crystal; functional; remark; log10 of the fraction of collisions leading to reaction at 100 °C (high-pressure limit); log10 of the fraction of collisions leading to reaction at 200 °C (high-pressure limit); log10 of the fraction of collisions leading to reaction at 300 °C (high-pressure limit); log10 of the fraction of collisions leading to reaction at 400 °C (high-pressure limit)
gas-phase oxidative addition of HI to IrCl₃ to form IrHCl₃I; transition-state theory with Eckart tunneling on ωB97M-V//ωB97X-D3(BJ); "this method missed its lab check on rates; overstated, as the saddle lies below the reactants; may be far slower at low pressure; strong spin-orbit coupling is left out"; -0.1; -0.5; -1.0; -1.3
the gas-phase addition Ta((CH3)3CN)(N(CH3)2)3 + BCl3 → Ta(BCl2NC(CH3)3)(N(CH3)2)3Cl; transition-state theory with Eckart tunneling on ωB97M-V//ωB97X-D3(BJ); "not checked against measurements; a lower saddle may exist; overstated, as the saddle lies below the reactants; may be far slower at low pressure"; -4.9; -5.2; -5.3; -5.4